Calculated properties

Within r²SCAN, hexagonal TaW2 (P63/mmc) is found to have a density ρ of 17.53 g/cm³, a mean nearest-neighbour distance of 2.744 Å, an a of 5.282 Å, a lattice parameter c of 8.603 Å and a mean bond length between the W site and its 6 nearest neighbours of 2.649 Å.
LaAu2Cd2 (I4/mmm) was studied in r²SCAN, where its density ρ equals 10.72 g/cm³, its mean nearest-neighbour distance equals 2.895 Å, its a equals 4.222 Å, its lattice parameter c equals 13.17 Å and its mean bond length between the Cd site and its 8 nearest neighbours equals 2.920 Å.
triclinic PF4 (P1) was studied in HSE06+BSE, where its EB of the lowest-lying direct exciton equals 2.897 eV, its E_opt (first bright exciton) equals 4.821 eV and its refractive index at 589 nm including excitonic effects equals 1.486.
Within r²SCAN, monoclinic BeZnSiGeAs4 (C2) (C2-type ordering) is found to have an average electron effective mass of 0.37 m0.
monoclinic SrCaSCl2 (P2/m) was studied in HSE06, where its calculated lowest direct bandgap equals 4.812 eV and its direction-averaged hole mass mh (harmonic mean) equals 1.087 m0.
Within PBEsol, monoclinic ordered Rb1.5K0.5ZnPb (Pm) (remark: without LO-TO splitting) is found to have an ω_max(Γ) of 207 cm⁻¹.
Within r2SCAN+D3(BJ), orthorhombic HfS3 (Cmcm) is found to have a direction-averaged hole mass mh (harmonic mean) of 0.911 m0.
Within r²SCAN, MoRu4Ge3 (I4/mmm) is found to have a magnetic moment per atom of 0.22 μB/atom.
hexagonal ordered SrAgP0.5Sb0.5 (P-6m2) ((10-10) in-plane biaxial strain of +1.5%) was studied in PET-OMAD-S (machine-learned potential), where its strain energy equals 3.332 meV per atom and its half-trace of the in-plane stress tensor (compression negative) equals 1.389 GPa.
orthorhombic Nb15Co (Cmmm) was studied in PBEsol, where its average DOS within approximately ±0.4 eV of the Fermi level equals 1.165 states/eV per atom.
Within HSE06, monoclinic MnBPb (P21/m) is found to have a calculated Eg of 0.00 eV.
orthorhombic Mg3MnO4 (Pmmm) was studied in HSE06, where its magnetic moment per atom equals 0.00 μB/atom.
AgCuPS4 (I-4) (+1.5% biaxial strain in the (001) plane, other dimensions held) was studied in r²SCAN, where its mean nearest-neighbour distance equals 2.155 Å, its minimum first-shell coordination distance d_min of P equals 2.050 Å and its longest P–X distance (X = first-shell neighbor) equals 2.050 Å.
orthorhombic Cs2Au2HfSe4 (C222) was studied in DD-RSH-CAM, where its calculated lowest direct bandgap equals 2.743 eV.
trigonal ReTi2S2Se4 (P3m1) was studied in optB88-vdW, where its average DOS within approximately ±0.2 eV of the Fermi level equals 0.421 states/eV per atom.
rhombohedral Pb4SnSe2Te3 (R3m) was studied in MACE-MPA-0 (machine-learned potential), where its Voigt–Reuss–Hill shear modulus equals 20.57 GPa, its polycrystalline Young's modulus (Hill) equals 52.62 GPa, its C11 equals 65.83 GPa, its C12 equals 22.60 GPa, its C13 equals 30.86 GPa and its C33 equals 56.74 GPa.
Within optPBE-vdW, rhombohedral Ag8In3Sn (R3m) is found to have a calculated Eg of 0.00 eV.
Within TPSS, monoclinic Cu2MnSiSSe3 (Cm) is found to have a highest spin magnetic moment among all atomic sites of 4.266 μ_B.
Sr2Zn3Ga4Si (P-4m2) (+1.6% biaxial strain in the (001) plane, other dimensions held) was studied in PBEsol, where its calculated Eg equals 0.00 eV.
monoclinic CaSeO3 (P21/c) was studied in r²SCAN (remark: doubtful), where its direction-averaged hole mass mh (harmonic mean) equals 3.646 m0.
monoclinic Al3S4 (C2/m) was studied in HISS, where its average DOS within approximately ±0.2 eV of the Fermi level equals 0.119 states/eV per atom.
Within MACE-MPA-0 (machine-learned potential), HfNiGe (P4/nmm) is found to have a Voigt–Reuss–Hill shear modulus of 68.81 GPa, a polycrystalline Young's modulus (Hill) of 178.8 GPa, a C11 of 220.5 GPa, a C12 of 88.53 GPa, a C13 of 125.2 GPa and a C33 of 224.0 GPa.
Within SevenNet-l3i5 (machine-learned potential), orthorhombic MoRu2Al6 (Fmmm) is found to have a formation energy per atom of -0.56 eV/atom.
trigonal ordered GaSe0.625S0.375 (P3m1) was studied in GW (G0W0@r2SCAN), where its calculated Eg equals 2.35 eV.